DFT results

compound & symmetry & method & result \\
\hline
tetragonal Mo1 Nb1 Ti1 Zn1 & P4mm & r2SCAN & states at the Fermi level per eV per atom of its element (Ti 3d) 0.89; states at the Fermi level per eV per atom of its element (Nb 4d) 1.12; states at the Fermi level per eV per atom of its element (Mo 4d) 0.73; states at the Fermi level per eV per atom of its element (Zn 3d) 0.024 \\
rhombohedral Cs2 Hf1 O12 U3 & R$\bar{3}$m & r2SCAN & mean electron effective mass 20.00 electron masses \\
PbIn2Br6 & R3 & r2SCAN+rVV10 & volume 32 Å³ per atom \\
hexagonal Ni3 O8 Zn2 & P6$_3$mc & r2SCAN+U & energy above hull 104 meV/atom; density 5.74 g/cm³ \\